First-principles data

HSE06 gives graţianite (MnBi$_{2}$S$_{4}$) a theoretical smallest direct band-gap energy E$_{g}$,dir of 2.16 eV and a theoretical band gap including spin-orbit coupling of 1.39 eV.
HSE06 predicts that PdCuAg$_{2}$Cl$_{6}$ in P1 has a theoretical smallest direct band-gap energy E$_{g}$,dir of 1.82 eV.
HSE06 predicts that CrMnLiF$_{6}$ in P$\bar{3}$1c has a theoretical smallest direct band-gap energy E$_{g}$,dir of 5.00 eV.
HSE06 gives RbPo in Pbam a theoretical smallest direct band-gap energy E$_{g}$,dir of 1.28 eV, a theoretical band gap including spin-orbit coupling of 0.88 eV and a theoretical direct gap E$_{g}$,dir with spin-orbit coupling included of 0.95 eV.
HSE06 predicts that Zr3Pd4Bi4 in I-42m has a theoretical smallest direct band-gap energy E$_{g}$,dir of 1.24 eV, a theoretical band gap including spin-orbit coupling of 0.54 eV and a theoretical direct gap E$_{g}$,dir with spin-orbit coupling included of 1.10 eV.
HSE06 predicts that Ru$_{3}$YbBa$_{4}$O$_{12}$ in Cm has a theoretical smallest direct band-gap energy E$_{g}$,dir of 1.61 eV.
HSE06 gives Be$_{3}$Zn$_{2}$K$_{2}$F$_{12}$ in P2$_{1}$3 a theoretical smallest direct band-gap energy E$_{g}$,dir of 8.31 eV and a theoretical band gap including spin-orbit coupling of 8.24 eV.
HSE06 predicts that C$_{12}$H$_{13}$NO$_{8}$ in P$\bar{1}$ has a theoretical smallest direct band-gap energy E$_{g}$,dir of 4.34 eV and a theoretical band gap including spin-orbit coupling of 4.32 eV.
r2SCAN predicts that Nb$_{2}$Eu$_{3}$CaO$_{9}$ in P$\bar{3}$m1 has a theoretical smallest direct band-gap energy E$_{g}$,dir of 0.16 eV.
r2SCAN gives Tc$_{3}$Na$_{2}$O$_{7}$ in P$\bar{1}$ a theoretical smallest direct band-gap energy E$_{g}$,dir of 1.26 eV.
GW (G0W0@r2SCAN) gives orthorhombic holmium aluminate (remark: 4f levels left out) a theoretical smallest direct band-gap energy E$_{g}$,dir of 8.79 eV, a quasiparticle renormalization factor Z at the VBM of 0.80 and a renormalisation factor Z at the conduction-band minimum of 0.85.
HSE06 predicts that CoCl$_{2}$·H$_{2}$O in Pna2$_{1}$ has a theoretical smallest direct band-gap energy E$_{g}$,dir of 4.37 eV.
HSE06 gives C$_{12}$H$_{8}$O$_{4}$N$_{2}$ in P$\bar{1}$ a theoretical smallest direct band-gap energy E$_{g}$,dir of 3.49 eV and a theoretical band gap including spin-orbit coupling of 3.36 eV.
HSE06 predicts that PbSr$_{4}$Cl$_{10}$ in I4/m has a theoretical smallest direct band-gap energy E$_{g}$,dir of 5.86 eV, a theoretical band gap including spin-orbit coupling of 4.73 eV and a theoretical direct gap E$_{g}$,dir with spin-orbit coupling included of 4.91 eV.
GW (G0W0@r2SCAN) predicts that monoclinic indium monoselenide in C2/m has a theoretical smallest direct band-gap energy E$_{g}$,dir of 2.05 eV, a quasiparticle renormalization factor Z at the VBM of 0.77, a renormalisation factor Z at the conduction-band minimum of 0.79, a theoretical band gap including spin-orbit coupling of 1.71 eV and a theoretical direct gap E$_{g}$,dir with spin-orbit coupling included of 2.04 eV. In experiments on InSe (layered), the smallest direct gap is 1.42 eV (optical). In experiments on InSe (phase not stated), the band gap is 1.27 eV (single crystal, n-type, long-wavelength photoresponse cut-off, photocurrent spectrum cut-off).
HSE06 gives NpSr$_{2}$Cs$_{2}$S$_{6}$ in C2/m a theoretical smallest direct band-gap energy E$_{g}$,dir of 1.80 eV.
HSE06 predicts that MnBe$_{2}$BaCl$_{8}$ in R$\bar{3}$ has a theoretical smallest direct band-gap energy E$_{g}$,dir of 6.01 eV.
HSE06 gives FrAl2F7 in P2/m a theoretical smallest direct band-gap energy E$_{g}$,dir of 8.93 eV, a theoretical band gap including spin-orbit coupling of 8.52 eV and a theoretical direct gap E$_{g}$,dir with spin-orbit coupling included of 8.52 eV.
HSE06 predicts that Ni2In-type calcium fluoride has a theoretical smallest direct band-gap energy E$_{g}$,dir of 8.32 eV and a theoretical band gap including spin-orbit coupling of 8.32 eV. As measured, CaF2 (Fm-3m) has a band gap of 12.5 eV. As measured, CaF2 (fluorite, Fm-3m) has a smallest direct gap of 11.7 eV (single crystal, Γ15-Γ1 interband transition, above exciton peak, reflection spectra).
HSE06 predicts that LiBaVF6 in C2 has a theoretical smallest direct band-gap energy E$_{g}$,dir of 3.74 eV.
HSE06 gives CsCmTe$_{2}$ in R$\bar{3}$m a theoretical smallest direct band-gap energy E$_{g}$,dir of 2.08 eV and a theoretical band gap including spin-orbit coupling of 1.71 eV.
HSE06 gives LiFeH$_{2}$P$_{2}$O$_{6}$ in I$\bar{4}$2d a theoretical smallest direct band-gap energy E$_{g}$,dir of 4.13 eV.
HSE06 predicts that C15H11NO4 in P-1 has a theoretical smallest direct band-gap energy E$_{g}$,dir of 3.68 eV and a theoretical band gap including spin-orbit coupling of 3.68 eV.
HSE06 gives C$_{8}$H$_{22}$I$_{6}$N$_{2}$Pb in P2$_{1}$/c a theoretical smallest direct band-gap energy E$_{g}$,dir of 2.80 eV, a theoretical band gap including spin-orbit coupling of 2.04 eV and a theoretical direct gap E$_{g}$,dir with spin-orbit coupling included of 2.04 eV.